First-principles data

N on O's site in amorphous In-Ga-Zn oxide (In:Ga:Zn = 1:1:2), at an O site originally bonded to Zn at 1.93 Å, Zn at 2.01 Å, In at 2.08 Å, Zn at 2.11 Å
functional: HISS
remark: a learned potential made the glass; not checked against measurements, and a related check on crystals missed; one site in one model
transition level ε(+/-) measured down from the CBM: 1.14 eV
transition level ε(+/-) measured from the VBM: 2.29 eV

Cl on O's site in amorphous Ga-Zn oxide (Ga:Zn = 1:2), at an O site originally bonded to Ga at 1.83 Å, Ga at 1.85 Å, Zn at 1.99 Å
functional: HISS
remark: a learned potential made the glass; not checked against measurements; one site in one model; includes a lasting rearrangement of the glass
transition level ε(+/-) measured down from the CBM: -0.52 eV

oxygen interstitial (O_i) in a-In-Ga-Zn-O with In:Ga:Zn = 1:3:2, at a site where it rests at charge 0 as a peroxide ion, with O bonded to Zn at 2.06 Å, In at 2.16 Å, Zn at 2.17 Å, and O bonded to Zn at 1.94 Å, Zn at 1.99 Å
functional: r²SCAN
remark: a learned potential made the glass; not checked against measurements, and a related check on crystals missed; a single hole may be bound too weakly; one site in one model
transition level ε(0/-) measured down from the CBM: 1.14 eV
transition level ε(-/2-) measured down from the CBM: 1.05 eV
transition level ε(0/-) measured from the VBM: 0.48 eV
transition level ε(-/2-) measured from the VBM: 0.57 eV

N on O's site in amorphous In-Ga oxide (In:Ga = 1:5), at an O site originally bonded to Ga at 1.80 Å, Ga at 1.85 Å, Ga at 1.95 Å
functional: DD-PBE0
remark: a learned potential made the glass; not checked against measurements, and a related check on crystals missed; one site in one model
transition level ε(+/-) measured down from the CBM: 1.91 eV
transition level ε(+/-) measured from the VBM: 2.47 eV

oxygen vacancy in amorphous indium–gallium–zinc oxide (In:Ga:Zn atomic ratio 2:1:3), mean of the values at the individual sites
functional: HISS
remark: a learned potential made the glass; not checked against measurements; leaves out sites that trap nothing, so probably too deep for the whole film; some of its traps are shallow in r2SCAN, and may ionise in a larger cell
transition level ε(2+/0) measured down from the CBM: 0.02 eV
(+2/0) charge transition level below the conduction band minimum, after any downhill hop in each charge state: -0.25 eV
ε(+2/0) below the CBM, with both charge states at the same site: 0.24 eV

H interstitial in amorphous Ga-Zn-O (Ga:Zn = 1:1), N = 162 atoms, sample 6
functional: HISS
remark: a learned potential made the glass; not checked against measurements
conduction band minimum minus the (+1/-1) transition level from the lowest formation energy over sites in each charge state (only the hydride included for -1): -0.08 eV
defect level +1/-1 below E_C (positive = below the CBM), with each charge state at its minimum-energy site: -0.08 eV

(O2)_i in a-InZnO (In:Zn = 1:1), at a site beside a void where it rests at charge 0 as a triplet O2 molecule, with O bonded to In at 2.60 Å, and O bonded to Zn at 2.29 Å, Zn at 2.40 Å
functional: r²SCAN
remark: a learned potential made the glass; not checked against measurements, and a related check on crystals missed; one site in one model; includes a lasting rearrangement of the glass; in a larger cell the conduction band may take its electrons
transition level ε(-/2-) measured down from the CBM: -0.16 eV

N on O's site in amorphous InGaZnO4 (cooled at 270 K/ps), at an O site originally bonded to Ga at 1.82 Å, In at 2.13 Å, In at 2.18 Å
functional: HISS
remark: a learned potential made the glass; not checked against measurements, and a related check on crystals missed; a single hole may be bound too weakly; one site in one model
transition level ε(+/0) measured down from the CBM: 1.50 eV
transition level ε(0/-) measured down from the CBM: 0.63 eV
transition level ε(+/0) measured from the VBM: 1.68 eV
transition level ε(0/-) measured from the VBM: 2.55 eV

nitrogen-on-oxygen substitutional defect in amorphous indium-gallium-zinc oxide (In:Ga:Zn molar ratio of 3:1:2), on the site of a host O formerly bound to In (2.08 Å), In (2.16 Å), In (2.20 Å) and In (2.28 Å)
functional: HSE
remark: a learned potential made the glass; not checked against measurements, and a related check on crystals missed; a single hole may be bound too weakly; one site in one model
transition level ε(+/0) measured down from the CBM: 1.11 eV
transition level ε(0/-) measured down from the CBM: 1.12 eV
transition level ε(+/0) measured from the VBM: 1.20 eV
transition level ε(0/-) measured from the VBM: 1.20 eV

N on O's site in amorphous In-Ga-Zn oxide (In:Ga:Zn = 1:1:4), at an O site originally bonded to Ga at 1.84 Å, Zn at 1.99 Å, In at 2.18 Å, Zn at 2.25 Å
functional: HSE
remark: a learned potential made the glass; not checked against measurements, and a related check on crystals missed; a single hole may be bound too weakly; one site in one model
transition level ε(+/0) measured down from the CBM: 1.27 eV
transition level ε(0/-) measured down from the CBM: 1.01 eV
transition level ε(+/0) measured from the VBM: 1.06 eV
transition level ε(0/-) measured from the VBM: 1.32 eV

interstitial O in amorphous In-Ga-Zn oxide (In:Ga:Zn = 2:3:1), at a site where it rests at charge 0 as a peroxide ion, with O bonded to Ga at 1.94 Å, In at 2.12 Å, and O bonded to Ga at 2.00 Å, In at 2.61 Å
functional: r²SCAN
remark: a learned potential made the glass; not checked against measurements, and a related check on crystals missed; the RPA puts such levels lower in energy; one site in one model; includes a lasting rearrangement of the glass
transition level ε(0/2-) measured down from the CBM: 1.34 eV

oxygen vacancy in amorphous indium–gallium–zinc oxide (In:Ga:Zn atomic ratio 3:1:1), average over 6 sites, each O site surrounded by 2 In + 2 Zn
functional: HSE
remark: a learned potential made the glass; not checked against measurements; the RPA puts such levels lower in energy; leaves out sites that trap nothing; some of its traps are shallow in r2SCAN, and may ionise in a larger cell
transition level ε(2+/0) measured down from the CBM: -0.33 eV
(+2/0) charge transition level below the conduction band minimum, after any downhill hop in each charge state: -0.63 eV
ε(+2/0) below the CBM, with both charge states at the same site: -0.28 eV

O interstitial in amorphous In-Ga-O (In:Ga = 3:1), site that forms a peroxide in charge state 0, with one O bonded to Ga at 2.04 Å and In at 2.14 Å and the other to In at 2.16, 2.32 and 2.40 Å
functional: HISS
remark: a learned potential made the glass; not checked against measurements, and a related check on crystals missed; a single hole may be bound too weakly; one site in one model
transition level ε(0/-) measured down from the CBM: 0.33 eV
transition level ε(-/2-) measured down from the CBM: 1.46 eV
transition level ε(0/-) measured from the VBM: 2.90 eV
transition level ε(-/2-) measured from the VBM: 1.76 eV

O vacancy filled by one H in amorphous In-Ga-Zn oxide, In:Ga:Zn atomic ratio 2:1:2, mean of the values at the individual sites
functional: HSE06 (relaxed in HSE06)
remark: a learned potential made the glass; not checked against measurements; the RPA puts such levels lower in energy; leaves out sites that trap nothing, so probably too deep for the whole film; some of its traps are shallow in r2SCAN, and may ionise in a larger cell
transition level ε(+/-) measured down from the CBM: -0.78 eV
(+1/-1) charge transition level below the conduction band minimum, after any downhill hop in each charge state: -0.92 eV

interstitial O in amorphous In2O3, mean over sites
functional: HSE06 (relaxed in HSE06)
remark: a learned potential made the glass; not checked against measurements, and a related check on crystals missed
transition level ε(0/-) measured down from the CBM: 0.14 eV
transition level ε(-/2-) measured down from the CBM: 0.83 eV
transition level ε(0/2-) measured from the VBM: 1.55 eV
transition level ε(0/-) measured from the VBM: 1.92 eV
transition level ε(-/2-) measured from the VBM: 1.23 eV

nitrogen-on-oxygen substitutional defect in amorphous indium-gallium-zinc oxide (In:Ga:Zn molar ratio of 2:2:1), O site, d(In–O) = 2.04, 2.06, 2.07 Å in the defect-free cell
functional: DD-PBE0
remark: a learned potential made the glass; not checked against measurements, and a related check on crystals missed; one site in one model
transition level ε(+/-) measured down from the CBM: 1.47 eV
transition level ε(+/-) measured from the VBM: 1.88 eV

(O2)_i in a-InZnO (In:Zn = 5:1), at a site beside a void where it rests at charge 0 as a triplet O2 molecule, with O bonded to In at 2.37 Å, In at 2.44 Å, and O bonded to no metal
functional: HISS
remark: a learned potential made the glass; not checked against measurements, and a related check on crystals missed; one site in one model; includes a lasting rearrangement of the glass
transition level ε(0/-) measured down from the CBM: 0.90 eV
transition level ε(-/2-) measured down from the CBM: 0.07 eV

O-site N dopant in a-Ga2O3, O site, d(Ga–O) = 1.82, 1.84, 1.89 Å in the defect-free cell
functional: HISS
remark: a learned potential made the glass; not checked against measurements, and a related check on crystals missed; one site in one model
transition level ε(+/-) measured down from the CBM: 1.62 eV
transition level ε(+/-) measured from the VBM: 2.87 eV

In_B defect in a freestanding h-BN monolayer
functional: rev-vdW-DF2
remark: the electrons may not be bound; the conduction band edge is a weakly bound state; such values missed their lab check
transition level ε(-/2-) measured down from the CBM: -0.79 eV

oxygen vacancy in amorphous indium–gallium–zinc oxide (In:Ga:Zn atomic ratio 2:1:1), mean of the values at the individual sites
functional: DD-PBE0
remark: a learned potential made the glass; not checked against measurements; some of its traps are shallow in r2SCAN, and may ionise in a larger cell
transition level ε(2+/0) measured down from the CBM: 0.10 eV
(+2/0) charge transition level below the conduction band minimum, after any downhill hop in each charge state: -0.07 eV
ε(+2/0) below the CBM, with both charge states at the same site: 0.35 eV

interstitial O in amorphous In-Ga oxide (In:Ga = 2:1), at a site where it rests at charge 0 as a peroxide ion, with O bonded to In at 2.10 Å, In at 2.12 Å, and O bonded to In at 2.27 Å, In at 2.33 Å
functional: HSE06 (relaxed in HSE06)
remark: a learned potential made the glass; not checked against measurements, and a related check on crystals missed; the RPA puts such levels lower in energy; one site in one model
transition level ε(0/2-) measured down from the CBM: 0.82 eV

H interstitial in amorphous Ga-Zn-O (Ga:Zn = 5:1), N = 174 atoms, sample 1
functional: HISS
remark: a learned potential made the glass; not checked against measurements
conduction band minimum minus the (+1/-1) transition level from the lowest formation energy over sites in each charge state (only the hydride included for -1): -0.07 eV
defect level +1/-1 below E_C (positive = below the CBM), with each charge state at its minimum-energy site: 0.08 eV

oxygen interstitial (O_i) in a-In-Ga-Zn-O with In:Ga:Zn = 5:1:3, at a site where it rests at charge 0 as a peroxide ion, with O bonded to Zn at 2.02 Å, Zn at 2.10 Å, In at 2.23 Å, and O bonded to Zn at 2.00 Å, In at 2.31 Å
functional: HSE06 (relaxed in HSE06)
remark: a learned potential made the glass; not checked against measurements, and a related check on crystals missed; the RPA puts such levels lower in energy; one site in one model
transition level ε(0/2-) measured down from the CBM: 0.89 eV

hydrogen interstitial (H_i) in a-In-Ga-Zn-O with In:Ga:Zn = 1:3:6, average over samples
functional: r²SCAN
remark: a learned potential made the glass; not checked against measurements; the RPA puts such levels lower in energy
conduction band minimum minus the (+1/-1) transition level from the lowest formation energy over sites in each charge state (only the hydride included for -1): -0.71 eV

F on O's site in amorphous In-Ga-Zn oxide (In:Ga:Zn = 4:2:3), at an O site originally bonded to Ga at 1.83 Å, Zn at 2.03 Å, In at 2.18 Å
functional: HISS
remark: a learned potential made the glass; not checked against measurements; one site in one model
transition level ε(+/-) measured down from the CBM: -0.88 eV

(O2)_i in a-InGaO (In:Ga = 1:2), adjacent to a void, where the charge 0 state is a triplet O2 molecule with no metal bound to either O
functional: r²SCAN
remark: a learned potential made the glass; not checked against measurements, and a related check on crystals missed; one site in one model
transition level ε(0/-) measured down from the CBM: 0.31 eV

nitrogen-on-oxygen substitutional defect in amorphous indium-gallium-zinc oxide (In:Ga:Zn molar ratio of 1:4:1), site: O, original first shell: 3 Ga at 1.85/1.90/2.13 Å + 1 Zn at 2.20 Å
functional: HSE
remark: a learned potential made the glass; not checked against measurements, and a related check on crystals missed; the RPA puts such levels lower in energy; one site in one model; includes a lasting rearrangement of the glass
transition level ε(+/-) measured down from the CBM: 0.85 eV

F on O's site in amorphous In-Zn oxide (In:Zn = 2:1), at an O site originally bonded to In at 2.05 Å, In at 2.11 Å, In at 2.13 Å
functional: HISS
remark: a learned potential made the glass; not checked against measurements; one site in one model
transition level ε(+/-) measured down from the CBM: -0.27 eV

oxygen interstitial (O_i) in a-In-Ga-Zn-O with In:Ga:Zn = 5:1:6, site of a peroxide dumbbell at defect charge 0, one O lying 1.88 Å from Ga and 1.98 Å from Zn, its partner 1.98 and 2.01 Å from two Zn atoms
functional: r²SCAN
remark: a learned potential made the glass; not checked against measurements, and a related check on crystals missed; the RPA puts such levels lower in energy; one site in one model; includes a lasting rearrangement of the glass
transition level ε(0/2-) measured down from the CBM: 0.55 eV

interstitial O in amorphous In-Ga-Zn oxide (In:Ga:Zn = 3:2:1), at a site where it rests at charge 0 as a peroxide ion, with O bonded to In at 2.15 Å, Zn at 2.17 Å, In at 2.55 Å, and O bonded to Ga at 1.88 Å, Zn at 2.19 Å
functional: HSE06 (relaxed in HSE06)
remark: a learned potential made the glass; not checked against measurements, and a related check on crystals missed; the RPA puts such levels lower in energy; one site in one model
transition level ε(0/2-) measured down from the CBM: 0.85 eV

hydrogen interstitial (H_i) in a-In-Ga-Zn-O with In:Ga:Zn = 10:1:1, mean of the values at the individual sites
functional: HSE
remark: a learned potential made the glass; not checked against measurements; the RPA puts such levels lower in energy; some of its traps are shallow in r2SCAN, and may ionise in a larger cell
transition level ε(+/-) measured down from the CBM: -1.13 eV
(+1/-1) charge transition level below the conduction band minimum, after any downhill hop in each charge state: -1.13 eV

F-doped amorphous Ga-Zn-O (one F_O, Ga:Zn = 2:1), O site, d(Ga–O) = 1.85, 1.90, 1.90 Å in the defect-free cell
functional: HSE
remark: a learned potential made the glass; not checked against measurements; one site in one model
transition level ε(+/-) measured down from the CBM: -0.08 eV